Computed values

gas-phase reaction MoCl6 + NH3 → MoCl5(NH2) + HCl by transition-state theory on CCSD(T)//PBE0-D3(BJ) (remark: not checked against measurements; the barrier from the reactants' complex may be much higher) -> log10(k_obs/s⁻¹) under pseudo-first-order conditions, 100 Pa co-reactant, 200 °C -2.8, log10(k_obs/s⁻¹) under pseudo-first-order conditions, 100 Pa co-reactant, 300 °C -1.8, log10(k_obs/s⁻¹) under pseudo-first-order conditions, 100 Pa co-reactant, 400 °C -1.0